[DFT-r2SCAN] rhombohedral Be2HgCd2S5 in #160 (remark: without LO-TO splitting): highest phonon wavenumber at q = 0 (without LO–TO splitting) = 636 cm^-1
[optB88-vdW] orthorhombic Y2Si3 in #44: ΔHf = -0.63 eV per atom
[PET-MAD-S 1.6+D3(BJ) (machine-learned potential)] tetragonal CaRbH2F in #123: lowest zone-centre optic mode frequency (negative when imaginary) = 77.38 cm^-1
[DFT-HSE06] AgSn4 in Ccce (remark: without LO-TO splitting): highest phonon wavenumber at q = 0 (without LO–TO splitting) = 142 cm^-1
[DFT-r2SCAN] Cd4Hg4S7Se in P3m1: me* = 0.06 mₑ
[DFT-r2SCAN] orthorhombic NbSi2 (niobium disilicide) in #63: lowest zone-centre optic mode frequency (negative when imaginary) = 113.1 cm^-1
[optB88-vdW] tetragonal AuTa3 in #123: DOS within ~0.2 eV of EF = 0.921 states/eV per atom, mean magnitude of the group velocity on the Fermi surface = 3.839 10⁵ m/s
[HSE12s] hexagonal Ta2P3 in #187: lowest zone-centre optic mode frequency (negative when imaginary) = 112.3 cm^-1